DFT results

Task: estimate the rev-vdW-DF2 result for a two-dimensional (2D) nanosheet of orthorhombic PbGePBr in Pmn21, No. 31 (1 ML).
Answer: E_vac − E_CBM 4.63 eV

Task: estimate the HSE result for the (11-20) rhombohedral ordered AlAs0.5Sb0.5 surface in R3m, No. 160 (8.4 Å thick).
Answer: E_vac − E_CBM 4.02 eV

Q: What does SevenNet-l3i5 (machine-learned potential) give for tetragonal BaFe2PAs in I4mm, No. 107?
A: The mean atomic volume is 19.1 Å^3/atom.

Task: estimate the PET-OMAD-S+D3(BJ) (machine-learned potential) result for a two-dimensional (2D) nanosheet of rhombohedral MoSeTe in R3m, No. 160 (thickness of 5 layers).
Answer: cleavage energy Ecl 1.11 J/m²